Computed values

Calculations on Mn3Fe3Sn2 (P-6m2) (+0.5% biaxial strain in the (0001) plane) with GGA-PBEsol yield a volume of 13.3 Å³ per atom.
With HSEsol, we obtain for TiSi2O6 (No. 21) (-0.8% strain applied along the [010] axis) a calculated minimum direct energy gap of 5.945 eV.
With MACE-MPA-0+D3(BJ) (machine-learned potential), we obtain for ordered W0.5Mo0.5S2 (No. 160) a volume of 17.6 Å³ per atom.
Calculations on a freestanding sheet of VMoS4 (using the NbMoS4 cell parameters) with LDA yield an E_vac − E_F of 6.20 eV.